Computed values

[mTASK] GaCl2 (Cm) (remark: doubtful): effective mass of electrons = 4.15 m₀
[rVV10] triclinic C24H20ClNO2S2 (P-1) (remark: doubtful): effective mass of electrons = 6.51 m₀
[DFT (LDA)] trigonal K2SrPbSn2O7 (P3): effective mass of electrons = 0.74 m₀
[AM05] tetragonal BaPb3S4 (P4/mmm): effective mass of electrons = 0.18 m₀
[r²SCAN+D3(BJ)] triclinic C6H8B2Te4 (P-1): effective mass of electrons = 1.70 m₀
[DFT-r2SCAN] orthorhombic In2Al3As3Sb2 (Imm2), (001)-plane biaxial strain: +1.5%: effective mass of electrons = 0.08 m₀
[DFT-PBEsol] tetragonal HfSnSi2O8 (I-4m2): effective mass of electrons = 0.42 m₀
[r²SCAN+D3(BJ)] triclinic C6H10Cl4N4Pt (P-1): effective mass of electrons = 2.61 m₀
[vdW-DF-cx] monoclinic Na6AsPS8 (Pm), uniaxial [001] strain of +2%, laterally clamped (remark: doubtful): effective mass of electrons = 1.98 m₀
[DFT-r2SCAN] tetragonal Rb2SCl4 (I4/mmm): effective mass of electrons = 0.94 m₀
[HSE06+D3] triclinic C4H10N4O2 (P-1), external pressure of 1 GPa (remark: doubtful: the cells may differ in a second way, such as a distortion that only some of them made, so their differences needn't come from the stated change): effective mass of electrons = 1.75 m₀
[DFT-PBEsol] orthorhombic Y3NbO7 (Cmcm) (remark: doubtful): effective mass of electrons = 1.97 m₀
[DFT-r2SCAN] trigonal SnPb5Se5Te (P3m1) (remark: doubtful): effective mass of electrons = 0.14 m₀
[rev-vdW-DF2] trigonal ScGe2BiTe5 (P3m1), (0001)-plane biaxial strain: -2%: effective mass of electrons = 1.12 m₀
[WC] theta-aluminum(III) oxide, shear strain of +3.38% between the [100] and [010] directions (remark: doubtful: the differences between the cells may be largely numerical noise or rounding): effective mass of electrons = 0.38 m₀
[DFT-r2SCAN] alpha-silver antimony disulfide (C2/c), (100)-plane biaxial strain: -2.4%: effective mass of electrons = 0.56 m₀